Within GFN1-xTB (tight binding), ordered Ga₀.₅Al₀.₅P₀.₇₅Sb₀.₂₅ (Cmm2, #35) is found to have a bulk modulus K of 70 GPa.
TiSi₃C₄ (R3m, #160) (at 4 GPa) was studied in r2SCAN meta-GGA, where its frequency of the lowest Γ-point optical mode (negative values denote imaginary frequencies) equals 114.5 cm-1, its average lattice thermal conductivity at room temperature equals 143.2 W/mK, its κ_ph(300 K) perpendicular to the c axis equals 191.5 W/mK and its mean κ_lat of the monoisotopic crystal at room temperature equals 164.7 W/mK.